Simulation summary

1T-HfS2, sodium substitutional on hafnium / r²SCAN+rVV10 / unpaired electron count at charge +1 0.0 / unpaired electron count at charge -2 1 / unpaired electron count at charge -3 0.0
amorphous mixed oxide of indium, gallium and zinc in the atomic proportions 1:4:1, In atom (neighbours O at 2.08, 2.11, 2.12, 2.16 and 2.16 Å; nearest metal Ga at 3.10 Å; 5.75 Å from the defect) at an O vacancy holding one H (charge 0; as H on metal; the missing O was bonded to 1 In, 1 Ga and 1 Zn; nearest metals In at 1.9 Å, Ga at 1.9 Å, Zn at 2.3 Å, Ga at 3.5 Å and Ga at 3.7 Å) / HSE06 on r²SCAN geometries (remark: a learned potential made the glass; it may ionize in a larger cell; this form is never the stable one in HSE06) / s-orbital spin population in the atom's PAW sphere 0.010 electrons / l = 1 projected spin population in the atom's PAW augmentation sphere 0.003 electrons / d contribution to the atomic spin moment inside the PAW sphere 0.000 electrons
the reaction SiH2Cl2* → SiH2Cl* + Cl* on Si-terminated NiSi2(111) precovered with 8.7 Cl per nm², 1.15 nm² cell / RPBE//rev-vdW-DF2 (remark: the surface itself rearranges; the barrier may be too high, as the path starts above the reactants' lowest state; the layer rearranges into a higher form than its reference, and a lower one may exist; the reactant is unbound in this method, so this means little) / intrinsic activation energy of the surface step, from the adsorbed reactant 4.53 eV
F-terminated amorphous HfO2 (6.7 F nm⁻²), surface Hf atom (bonded to 6 O, and to F of the adsorbate; 3.7 Å below the adsorbate-free surface's top heavy atom) beside intact adsorbed SiF4, adsorbate coverage of 0.84 per nm² / PBEsol ΔSCF on r²SCAN+rVV10 geometries (remark: its lab check passed, but had no case like this; one small patch, and a learned potential made the glass; the surface is metastable, as it has a lower form; its calibration, in a metal, may not carry over; a bond of the surface opens; less sure for a transition metal in a compound) / Hf 4f7/2 core ionization energy (relative to the vacuum level of the surface with no adsorbate, calibrated using one experimental peak) 21.93 eV